## Y3Ru3Ge2Si (space group P-62m)
r2SCAN results
shear modulus: 75.7 GPa
Young's modulus: 191 GPa
Poisson ratio: 0.26
density: 7.61 g/cm³
hydrostatic bulk modulus: 135 GPa
universal anisotropy index: 0.28

## BaAu2InBi (space group #119)
r2SCAN+rVV10 results
shear modulus: 17.7 GPa
Young's modulus: 48.4 GPa
Poisson ratio: 0.37
density: 10.4 g/cm³
hydrostatic bulk modulus: 62.4 GPa
universal anisotropy index: 1.0

## Pt4SeS3 (space group #115)
r2SCAN results
shear modulus: 32.5 GPa
Young's modulus: 90.3 GPa
Poisson ratio: 0.39
density: 10.2 g/cm³
hydrostatic bulk modulus: 128 GPa
universal anisotropy index: 3.2

## Sc8Ru2Ag (space group #44)
r2SCAN results
shear modulus: 25.0 GPa
Young's modulus: 68.2 GPa
Poisson ratio: 0.36
density: 4.87 g/cm³
hydrostatic bulk modulus: 82.7 GPa
universal anisotropy index: 0.51

## Er2Ni12P7 (space group #174)
r2SCAN results
shear modulus: 78.7 GPa
Young's modulus: 207 GPa
Poisson ratio: 0.32
density: 8.22 g/cm³
hydrostatic bulk modulus: 189 GPa
universal anisotropy index: 0.02

## Ba3TeO6 (space group #148)
r2SCAN results
shear modulus: 22.4 GPa
Young's modulus: 62.5 GPa
Poisson ratio: 0.39
density: 6.18 g/cm³
hydrostatic bulk modulus: 96.7 GPa
universal anisotropy index: 6.4

## ScRh2PdB (space group #123)
r2SCAN results
shear modulus: 88.2 GPa
Young's modulus: 231 GPa
Poisson ratio: 0.31
density: 8.76 g/cm³
hydrostatic bulk modulus: 200 GPa
universal anisotropy index: 0.65

## La2PdZn3Al4 (space group #115)
r2SCAN results
shear modulus: 44.8 GPa
Young's modulus: 114 GPa
Poisson ratio: 0.27
density: 5.75 g/cm³
hydrostatic bulk modulus: 82.9 GPa
universal anisotropy index: 0.35

## Sc2CoAl8 (space group P4/mmm)
r2SCAN results
shear modulus: 79.9 GPa
Young's modulus: 190 GPa
Poisson ratio: 0.19
density: 3.37 g/cm³
hydrostatic bulk modulus: 103 GPa
universal anisotropy index: 0.01

## Tb2Ir3Ge5 (space group #72)
r2SCAN results
shear modulus: 58.5 GPa
Young's modulus: 156 GPa
Poisson ratio: 0.33
density: 11.6 g/cm³
hydrostatic bulk modulus: 153 GPa
universal anisotropy index: 0.34

## Pd2HfF8 (space group #12)
r2SCAN results
shear modulus: 19.8 GPa
Young's modulus: 52.6 GPa
Poisson ratio: 0.33
density: 5.87 g/cm³
hydrostatic bulk modulus: 32.0 GPa
universal anisotropy index: 9.9

## YNi4In6 (space group I-42m)
r2SCAN results
shear modulus: 56.4 GPa
Young's modulus: 142 GPa
Poisson ratio: 0.26
density: 8.04 g/cm³
hydrostatic bulk modulus: 98.4 GPa
universal anisotropy index: 0.23

## V3Mo2Cr2 (space group C2/m)
r2SCAN results
shear modulus: 85.6 GPa
Young's modulus: 220 GPa
Poisson ratio: 0.29
density: 7.83 g/cm³
hydrostatic bulk modulus: 171 GPa
universal anisotropy index: 0.71

## W2B (space group #140)
r2SCAN results
shear modulus: 168 GPa
Young's modulus: 435 GPa
Poisson ratio: 0.29
density: 17.1 g/cm³
hydrostatic bulk modulus: 349 GPa
universal anisotropy index: 0.03
measured: density = 17.14 g/cm³ (γ, tetragonal)

## La6AuSn2 (space group #189)
r2SCAN results
shear modulus: 17.1 GPa
Young's modulus: 45.7 GPa
Poisson ratio: 0.34
density: 7.06 g/cm³
hydrostatic bulk modulus: 46.7 GPa
universal anisotropy index: 0.47

## Y3Mg2Pd3 (space group #193)
r2SCAN results
shear modulus: 23.9 GPa
Young's modulus: 63.9 GPa
Poisson ratio: 0.33
density: 6.04 g/cm³
hydrostatic bulk modulus: 64.6 GPa
universal anisotropy index: 0.33